DFT results

## bare InP(110), surface In atom (bonded to 3 P, and to N of the adsorbate; 0.3 Å below the adsorbate-free surface's top heavy atom) beside intact adsorbed SiMe2(NMe2)2, coverage 0.68 per nm²
PBEsol ΔSCF on r²SCAN+rVV10 geometries results
remark: its lab check passed, but had no case like this; its calibration, in a metal, may not carry over
In 3d5/2 binding energy (referenced to the vacuum level of the adsorbate-free surface, calibrated to one measured line): 449.14 eV